DFT results

Crystal & Symmetry & Method & Mean distance from the Ba site to its first shell of neighbours [Å] \\
\hline
NiBa$_2$I & P2$_1$/m & PBEsol & 3.262 \\